Calculated properties

DD-PBE0 on HSE06 geometries gives the Cu_i-Ge_Si associate in Si (charge 0, spin 1/2, about C2v symmetry, nucleus: Si with 4 Si at 2.35 to 2.39 Å and 1 Cu at 2.42 Å, 2.42 Å from the atom with the most spin, mean of 2 alike) (remark: probably depends on the cell's size) a net unpaired spin inside the atomic Voronoi polyhedron of 0.018 electrons.
r²SCAN gives He bound to the Si vacancy in Pd2Si in P-62m (most stable of the nonequivalent Si vacancy sites, He neighboring 9 Pd) a Bader charge on He of -0.08 e and a He Bader volume of 5.9 Å3.
r²SCAN predicts that a Ga atom (bonded to 5 O; 3.06 Å from the defect) at an O vacancy holding one H (charge -1; as H on metal; the missing O was bonded to 3 Ga; nearest metals Ga at 1.9 Å, Ga at 1.9 Å, Ga at 2.0 Å, Ga at 2.6 Å and Ga at 3.2 Å) in amorphous Ga2O3 (remark: not checked against measurements; a learned potential made the glass; metals trap two of the electrons; without the cell's charged background, about 0.2 eV higher per unit of positive charge; with the core hole its sign may differ) has an initial-state Ga 1s binding energy relative to the average for gallium in the defect-free film of -0.05 eV and an initial-state ΔBE(Ga 1s) vs. the same atom without the defect of -0.13 eV.
optB88-vdW//rev-vdW-DF2 predicts that the reaction ScBr3* + H* → ScBr2* + HBr* on Al/Sc-terminated Al3Sc(111) precovered with 10.3 H per nm² (1.16 nm² of surface per periodic cell) (remark: the same calculation in rev-vdW-DF2 missed its lab check on clean surfaces' barriers; the layer rearranges into a higher form than its reference, and a lower one may exist; the path's real top is probably higher; only an estimate, as no saddle converged) has an activation energy Ea (reference: reactants adsorbed separately) of 2.49 eV.
r²SCAN gives Ti at the [001] Σ17 (410) symmetric tilt GB in fcc Cu (replacing Cu, 1.26 solute atoms per nm²) (remark: the functionals differ on the solute's moment) a local magnetic moment on the Ti solute of 0.65 μ_B.
HSE06 gives Cd_B in Al7BN8 in Cm (ordered alloy) (remark: a charge may not be stable; the host's gap may be too narrow; not checked against measurements) a donor level (+/0) above Ev of 0.00 eV, a donor level (+/0) below Ec of 5.04 eV, an acceptor level (0/-) above Ev of 0.66 eV and an acceptor level (0/-) below Ec of 4.38 eV.
LAK on r²SCAN geometries gives a Ga atom (bonded to 5 O; 3.65 Å from the defect) at an O vacancy holding one H (charge +1; as H on metal; the missing O was bonded to 3 Ga; nearest metals Ga at 1.8 Å, Ga at 1.9 Å, Ga at 2.8 Å, Ga at 3.5 Å and Ga at 3.7 Å) in amorphous Ga-Zn oxide (Ga:Zn = 2:1) (remark: such values missed their lab check; a learned potential made the glass; includes a lasting rearrangement of the glass; the sign means little, as η is near 1) a C_Q(⁷¹Ga) of -16.9 MHz.
PBEsol gives Mg substituting for W at a ⟨100⟩ edge dislocation in W in Im-3m (⟨100⟩(011) slip system, dislocation line along ⟨011⟩, one defect every 8.9 Å along the dislocation) a shortest interatomic distance to Mg in the bulk crystal of 2.77 Å and a Löwdin atomic charge on Mg (bulk) of 1.20 e.
HSE06-D3(BJ)//r²SCAN+rVV10 gives the reaction Zr* + 4 F* + 4 SiBr4(g) → Zr vacancy + ZrBr4(g) + 4 SiFBr3(g) at a top Zr atom (originally bonded to 6 F) on amorphous ZrF4 (simulation cell with a 1.39 nm² cross-section parallel to the surface) (remark: r2SCAN+rVV10 missed its lab check on which materials etch; one site of one small amorphous model) an energy change of the overall reaction per etched atom of 1.52 eV.
r²SCAN predicts that Ag migration by the interstitial mechanism in CaF2 in Fm-3m (path: the lowest for long-range travel, charge +1) (remark: depends on the cell's size; an unconfirmed saddle; not checked against measurements) has a migration energy ΔEm of 2.19 eV, an activation volume for migration (positive when the barrier increases with pressure) of 11.0 Å3, a lowest slope of migration energy vs. tensile biaxial strain in the (001) plane among hop orientations of -104 meV/%, a dE_m/dε for in-plane biaxial strain, (001) plane (ε > 0 in tension, max. over orientations) of -58 meV/%, a minimum strain derivative of the migration barrier over orientations, uniaxial stress along [110] (tensile strain positive) of -109 meV/% and a (∂Em/∂ε)_max over orientations, uniaxial stress along [110], tension positive of 78 meV/%.
HSE06 on r²SCAN geometries predicts that a Zn atom (bonded to 6 O; 2.87 Å from the defect) at interstitial H (charge +1; as a hydroxyl; nearest metals Ga at 2.5 Å, In at 2.5 Å, Ga at 2.8 Å, Zn at 2.9 Å and In at 2.9 Å) in amorphous In-Ga-Zn-O (In:Ga:Zn = 2:1:3) (remark: such values missed their lab check; a learned potential made the glass) has a ⁶⁷Zn quadrupolar coupling constant C_Q of -13.0 MHz.
PBEsol ΔSCF on r²SCAN+rVV10 geometries predicts that an N atom (in C4H12N2Sb; bonded to 2 C and Sb; one of 2 alike) of the adsorbed product of the step N-H* + Sb(NMe2)3 → N-Sb(NMe2)2* + HNMe2 on β-Si3N4 (0001) with surface densities of 6.0 nm⁻² for NH2 and 6.0 nm⁻² for NH (adsorbed at an areal density of 0.67/nm²) (remark: not checked against measurements; the product may have lower forms; less sure, as electrons probably drifted into a level that the hole pulls down) has a core-level N 1s binding-energy shift (relative to N bonded to 2 C and Sb in gaseous Sb(NMe2)3) of -1.07 eV.
ωB97M-V//ωB97X-D3(BJ) gives the gas-phase dissociative ionization e⁻ + TeMe(SMe) → TeMe + SMe⁺ (rearranged) + 2 e⁻ (remark: not checked against measurements) a thermochemical threshold at 0 K of 9.95 eV.
ωB97M-V//ωB97X-D3(BJ) predicts that the gas-phase oxidative addition Ru(cod)(CO)2 + CH4 → RuH(CH3)(cod)(CO)2 (cod: 1,5-cyclooctadiene) (remark: this method missed its lab check on transition metals' reaction enthalpies) has a ΔrH(298 K) of -14.4 kJ/mol, a molar Gibbs energy change on reaction at 100 °C and a pressure of 1 bar of 42.1 kJ/mol, a molar Gibbs energy change on reaction at 200 °C and a pressure of 1 bar of 57.3 kJ/mol, a molar Gibbs energy change on reaction at 300 °C and a pressure of 1 bar of 72.3 kJ/mol and a molar Gibbs energy change on reaction at 400 °C and a pressure of 1 bar of 87.1 kJ/mol.
r²SCAN gives a Zn atom (bonded to 4 O; to 5 O without the defect; 2.55 Å from the defect) at an O vacancy with one H 4.2 Å away (charge -1; as H on metal; the missing O was bonded to 2 In and 1 Zn; the metals nearest to the vacant site are In at 1.6 Å, In at 1.8 Å, Zn at 2.2 Å, Zn at 2.6 Å and In at 3.4 Å) in amorphous InGaZnO4 with a low mass density of 5.24 g cm⁻³ (remark: such values missed their lab check; a learned potential made the glass; metals trap two of the electrons, and in HSE06 such forms are almost never as stable as charge +1) a ⁶⁷Zn quadrupolar coupling constant C_Q of -21.0 MHz and a quadrupole asymmetry parameter η of 0.39.
harmonic transition-state theory on r²SCAN+rVV10//rev-vdW-DF2 predicts that the surface reaction CH3CH(CH3)NH2_ads → CH3CH(CH3)NH_ads + H_ads on CoSi2(110), Co/Si termination (remark: the same calculation in rev-vdW-DF2 missed its lab check on barriers) has a log10 of the rate constant of the forward reaction in s⁻¹ at 200 °C of 6.4, a log10 of the rate constant of the forward reaction in s⁻¹ at 300 °C of 7.6, a log10 of the rate constant of the forward reaction in s⁻¹ at 400 °C of 8.4, a log10 kb (s⁻¹ per site, unit coverages) at 300 °C of 1.9 and a log10 of the reactive sticking coefficient at 300 °C of 0.0.
ωB97X-D3(BJ) predicts that the transition state of the gas-phase protolysis TiCp(OH)2Cl + H2O → TiCp(OH)3 + HCl (singlet path) has a magnitude of the imaginary vibrational frequency of 107 cm⁻¹ and a sum of Hirshfeld charges on the atoms of the first reactant of -0.11 e.
HSE06-D3(BJ)//r²SCAN+rVV10 predicts that the etch step (*O)SiF3 + HF(g) + NH3(g) → *OH + NH3(g) + SiF4(g) (HF breaking the last Si-O back bond, with NH3 as the proton's relay; once the site has reacted with 2 HF) on α-cristobalite SiO2(101) surface with 4.9 NH2 groups per nm² (computational cell spanning 1.63 nm² in the surface plane) (remark: the surface is metastable, as it has a lower form) has a calculated band gap of the thin slab before the reaction step, including surface states of 6.13 eV, a highest occupied orbital energy of the initial slab on the absolute vacuum scale of -6.96 eV, a position of the slab's lowest empty level prior to reaction, with the vacuum level set to zero of -0.83 eV, a calculated Eg (thin slab with surface states, after the step, any gaseous product desorbed) of 5.86 eV, a highest occupied energy level of the slab relative to vacuum after the reaction step and removal of any gaseous product of -6.64 eV and a position of the slab's lowest empty electronic level after the step and loss of any gaseous product (vacuum level set to zero) of -0.78 eV.
DD-r²SCAN predicts that H_i in cuprite (Cu2O) (μ_tot(q = 0) = 1 μB, μ_tot(q = -1) = 0 μB, q = -1 in a metastable atomic configuration) (remark: such barriers missed their lab check, and real ones can be far lower) has a classical electron capture barrier at charge 0 from the configuration coordinate diagram of 0.16 eV and a Marcus barrier height for electron trapping at the defect with charge 0 of 0.11 eV.
HSE06 predicts that Ga_Hf near the a-HfO2/a-InGaZnO4 interface (d = 5.9 Å from interface 2 into a-HfO2, local coordination 7 × O) (remark: one site in one model; shallow levels aren't counted) has an energetically favored charge state with the Fermi level at the top of the valence band of amorphous InGaZnO4 of 1 e and a stable charge state with the Fermi level at the conduction band minimum of a-InGaZnO4 of -1 e.
harmonic transition-state theory on optB88-vdW//rev-vdW-DF2 gives NH3* → NH2* + H* on Cp-precovered Ru(10-15) (1.8 Cp/nm²) (1.69 nm² of surface per periodic cell) (remark: the same calculation in rev-vdW-DF2 missed its lab check on clean surfaces' barriers; any barrier to entering the layer is left out) a base-10 logarithm of the reaction probability per incident gas molecule at 300 °C, if not blocked by the layer of -0.8.
PBEsol gives a (001)-oriented BaTiO3/BaZrO3 perovskite superlattice (3 then 1 cation planes, unstressed, s.g. Pmc2₁, a ≤ b in pseudocubic axes) (remark: the same calculation in PBEsol on the r2SCAN+rVV10 structure missed its lab check) an electronic dielectric constant along a of 5.37, an optical dielectric constant along the b axis of 5.37 and an optical permittivity ε∞ along c of 5.77.
TASK predicts that interstitial germanium close to the interface of a HfO2/SiO2 bilayer on (001)-oriented Si0.75Ge0.25 biaxially strained to the Si lattice constant (0.3 Å into the Si0.75Ge0.25 from interface 4, the lower (001) face of Si0.75Ge0.25 against SiO2, bonded to 3 Ge + 2 Si at charge +2, bonded to 1 Ge + 1 H + 1 Si at charge -1) (remark: one site in one model; one charge is only metastable; the defect moves or rebonds away from this site; the same calculation in HSE06 missed its lab check) has a trap energy ET − EV for the +2/0 transition, with respect to the Si0.75Ge0.25 valence band of -0.59 eV, a trap energy ET − EV for the +1/0 transition, with respect to the Si0.75Ge0.25 valence band of -0.90 eV and a trap energy ET − EV for the 0/-1 transition, with respect to the Si0.75Ge0.25 valence band of 1.48 eV.
r²SCAN ΔSCF on HSE06 geometries gives a Si atom (bonded to 4 N at 1.68 to 1.96 Å; 2.4 Å from the defect's centre; 4.9 Å into the amorphous Si3N4 from the interface at the Ga face (0001) of GaN) at an N vacancy (charge +3; 3.7 Å into the amorphous Si3N4 from the interface at the Ga face (0001) of GaN) in a stack of slab of GaN with Si3N4-covered polar faces (remark: atoms' shifts narrowly missed their lab check; one small model of the interface; includes a wider rearrangement of the stack; a bond of the stack has broken; a lower structure may be missing; the frozen core made Si's shifts 12% too large in test molecules) a change in the same atom's Si 2p binding energy on introducing the defect of 1.35 eV.